{"compound": "LiCa24Mg7O32", "space_group": "#69", "method": "r2SCAN0", "enthalpy of formation [eV per atom]": -3.00}
{"compound": "Y3Cu2Ga3", "space_group": "Cmcm", "method": "r2SCAN meta-GGA", "enthalpy of formation [eV per atom]": -0.61}
{"compound": "ScIn2Zr2Te6", "space_group": "#8", "system": "non-spin-polarized", "method": "r2SCAN+rVV10", "enthalpy of formation [eV per atom]": -0.90}
{"compound": "Rb2Y2B2TeO10", "space_group": "#14", "method": "r2SCAN meta-GGA", "enthalpy of formation [eV per atom]": -2.61}